triclinic Hf7ZrO16 (space group P-1, #2), point defect Va_Hf, Wyckoff site 2i, x = 0.33, y = 0.09, z = 0.97 by DFT-HSE06 => (0/-) level relative to the valence band maximum 1.96 eV, (0/-) level's depth below the conduction band minimum 3.63 eV, (-/4-) level relative to the valence band maximum 1.98 eV, (-/4-) level's depth below the conduction band minimum 3.60 eV
monoclinic C15H13F (space group Cc, #9), point defect Va_H, Wyckoff position 4a (0.3, 0.29, 0.17) by r2SCAN+rVV10 with HSE06 band edges (remark: further charges may be stable) => (0/-) level relative to the valence band maximum 3.04 eV, (0/-) level's depth below the conduction band minimum 1.19 eV
tetragonal terbium phosphate (space group I41/amd, #141), point defect O_i by DD-RSH-CAM (remark: further charges may be stable; 4f levels left out) => (+/0) level relative to the valence band maximum 2.34 eV, (+/0) level's depth below the conduction band minimum 7.66 eV, (0/2-) level relative to the valence band maximum 5.49 eV, (0/2-) level's depth below the conduction band minimum 4.51 eV
hexagonal lanthanum oxide, Si_La–F_O center by DFT-r2SCAN => (2+/0) level relative to the valence band maximum 3.86 eV
anatase titanium dioxide (space group I41/amd, #141), point defect Zn_i by DFT-HSE06 (remark: further charges may be stable) => (2+/+) level relative to the valence band maximum 3.66 eV, (2+/+) level's depth below the conduction band minimum 0.02 eV, (+/0) level relative to the valence band maximum 3.68 eV, (+/0) level's depth below the conduction band minimum 0.00 eV
rhombohedral MgCd4S5 (space group R3m, #160), point defect Va_Cd, Wyckoff position 3a (0, 0, 0.8) by r2SCAN+rVV10 with HSE06 band edges (remark: further charges may be stable) => (2+/0) level relative to the valence band maximum 0.60 eV, (2+/0) level's depth below the conduction band minimum 1.78 eV, (-/2-) level relative to the valence band maximum 1.27 eV, (-/2-) level's depth below the conduction band minimum 1.12 eV
MgGa4O7 (space group C2/c), Zn on Ga's site, site 8f at 0.12 0.44 0.71 by DFT-HSE06 => (+/0) level relative to the valence band maximum 0.90 eV, (+/0) level's depth below the conduction band minimum 3.61 eV, (0/-) level relative to the valence band maximum 1.05 eV, (0/-) level's depth below the conduction band minimum 3.46 eV
tetragonal calcium metagermanate (space group I41/a, #88), point defect Cr_Ge, Wyckoff position 4a (0, 0.25, 0.12) by r2SCAN with HSE06 band edges (remark: further charges may be stable) => (2+/+) level relative to the valence band maximum 1.81 eV, (2+/+) level's depth below the conduction band minimum 2.76 eV, (+/0) level relative to the valence band maximum 2.93 eV, (+/0) level's depth below the conduction band minimum 1.65 eV
MgZn7O8 (space group Cm), F on O's site, site 2a at 0.78 0 0.67 by DFT-HSE06 => (+/0) level relative to the valence band maximum 2.77 eV, (+/0) level's depth below the conduction band minimum 0.04 eV
wurtzite MgTe (space group P63mc), F on Te's site by DFT-HSE06 => (+/-) level relative to the valence band maximum 2.55 eV, (+/-) level's depth below the conduction band minimum 0.82 eV
Li3BO3 (space group P21/c), N on O's site, site 4e at 0.14 0.17 0.72 by DFT-HSE06 => (0/-) level relative to the valence band maximum 3.19 eV, (0/-) level's depth below the conduction band minimum 4.08 eV
tetragonal NaLi2CuBr4 (space group I-42m, #121), point defect Va_Br by DD-RSH-CAM => (+/0) level relative to the valence band maximum 4.80 eV, (+/0) level's depth below the conduction band minimum 1.87 eV, (0/-) level relative to the valence band maximum 4.84 eV, (0/-) level's depth below the conduction band minimum 1.83 eV